Q: What does PBEsol on rescaled r2SCAN geometries give for the N-O pair (N off-centre on a vacant Ni site and O off-centre on a vacant Ni site) in NiSi (space group Pnma) (MnP-type, supercell with 96 lattice sites) (remark: not checked against measurements; may include binding to the vacancies beside the guests; the two sharing one site, which wasn't tried, may be lower; the interaction reaches far, so further shells and periodic images may matter; only an order of magnitude, with no vibrational entropy)?
A: The log₁₀ K_eq for the pairing reaction X + Y ⇌ XY at 100 °C (dilute limit, concentrations normalized per host atom) is 22.2 and the log₁₀ K_eq for the pairing reaction X + Y ⇌ XY at 400 °C (dilute limit, concentrations normalized per host atom) is 12.4.